Computed values

Within WC, GeZr3 (space group Pm-3n, no. 223) (on the lattice of Nb3Ge) is found to have a density of states within about 0.2 eV of the Fermi level of 1.182 states/eV per atom.
Within GFN1-xTB (tight binding), Al6As5N (space group R3, no. 146) is found to have an elastic constant C44 of 21.92 GPa, a Poisson's ratio (Hill average) of 0.277, a Vickers hardness (empirical estimate) of 4.218 GPa, a longitudinal speed of sound in a polycrystal of 4.807 km/s, a transverse speed of sound in a polycrystal of 2.670 km/s and an elastic Debye temperature of 329.2 K.